{"formula": "α-cristobalite SiO2(101) with 4.9 single silanols per nm²", "case": "band of the antisymmetric Si-O stretch of O bonded to two Si (one mode per cell) at the reacting site after the step O-H* + SiMe3(OMe) → O-SiMe2(OMe)* + CH4, 1.6 nm² cell", "xc": "PBEsol", "remark": "not checked against measurements; the product may have lower forms", "I_IR per cell (E ⊥ surface) [km/mol]": 320}
{"formula": "β-Si3N4(0001) with NH2 and NH coverages of 6.0 and 6.0 nm⁻²", "case": "band of the bend of NH bonded to two Si (mixed with the torsion of NH2 bonded to Si; the lower in wavenumber of 2 such; one mode per cell) at the reacting site before the step N-H* + N-HfCl3* → (N)2HfCl2* + HCl (earlier: HfCl4 binds at N-H and loses Cl as HCl), 1.5 nm² cell", "xc": "rev-vdW-DF2", "remark": "not checked against measurements", "I_IR per cell (E ⊥ surface) [km/mol]": 0.4}
{"formula": "otherwise H-passivated Si(001)-(2×1) surface", "case": "band of the Si-H stretch of SiH bonded to three Si (one mode per cell) at the reacting site after the step Ge2H6(g) → Ge2H5* + H* (at the two atoms of one dimer (bare Si and bare Si)), 2.4 nm² cell", "xc": "PBEsol", "remark": "not checked against measurements; the product may have lower forms; rough, from few k-points", "absolute IR intensity A per cell (E ∥ surface, both directions summed) [km/mol]": 7.1}